First-principles data

| compound | space group | case | functional | remark | result |
|---|---|---|---|---|---|
| SrHfRu2Ge2 | Pmn21 | -1% uniaxial strain along [010] | PET-OMAD-S (machine-learned potential) | - | average volume per atom 18.2 A^3/atom |
| ordered InP₀.₅As₀.₂₅Sb₀.₂₅ | P-4m2 | under an applied pressure of 2 GPa | DFT-HSE06 | - | calculated minimum direct band gap 0.591 eV |
| WN₂ (tungsten dinitride) | P-6m2 | +1% [1-100] uniaxial strain | DFT-PBE | - | lowest q = 0 optical phonon frequency ν_opt (minus sign if imaginary) 549.3 1/cm; ⟨ε∞⟩ 13.91; directionally averaged long-wavelength refractive index 3.729 |
| Sb2Ge3O9 | - | sheet, +0.5% uniaxial strain in its plane, at right angles to a shortest lattice vector | DFT-r2SCAN | - | in-plane lateral strain 0.121 % |
| rhombohedral aluminium carbide | - | +4.5% equibiaxial strain in (11-20) | DFT-PBEsol | - | E(ε) − E(0) 48.00 meV per atom; mean biaxial stress (tension positive) 13.94 GPa |
| LiBO₂ (lithium metaborate) | P2₁/c | - | PW91 | - | harmonic mean of the directional hole effective masses 2.241 m0 |
| ordered BaZr₀.₅Ti₀.₅Se₃ | P-3m1 | under an applied pressure of 1.5 GPa | RPBE | - | calculated VBM–CBM gap 0.00 eV |
| SnSSe | P-3m1 | +1.5% equibiaxial strain in (0001) | r²SCAN+rVV10 | - | CBM effective mass 0.33 m0 |
| Li3SbAs2Cl2 | Fmm2 | at 3 GPa | RPBE | doubtful | N(E) within ~0.2 eV of EF 0.141 states/eV per atom |
| cubic rubidium hexabromostannate(IV) | - | -1.5% equibiaxial strain in (110) | PET-OMat-S+D3(BJ) (machine-learned potential) | - | E(ε) − E(0) 1.360 meV per atom; mean biaxial stress (tension positive) -0.427 GPa |
| LiLu4AlSe8 | F-43m | +2.4% biaxial strain in the (110) plane | PET-MAD-S 1.6 (machine-learned potential) | - | average volume per atom 26.4 A^3/atom |
| ScBiSe₂Te | - | ultrathin sheet | DFT-PBEsol | - | average in-plane Young's modulus of the sheet 64.24 N/m |
| InGaP2 | Pmn21 | -2% uniaxial strain along [100] | DFT-PBEsol | - | average volume per atom 22.4 A^3/atom |
| Ag2Hf2O5 | P4/mmm | - | DFT (LDA) | - | formation energy per atom -2.46 eV/atom |
| MgSnO₂ | P4mm | with the lattice vectors of CdSnO₂ | PBE+D3(BJ) | - | CBM effective mass 0.52 m0 |
| RhIrAl₂ | Fm-3m | - | DFT-PBEsol | - | N(E) within ~0.2 eV of EF 0.305 states/eV per atom; avg. Fermi velocity vF 4.572 10⁵ m/s |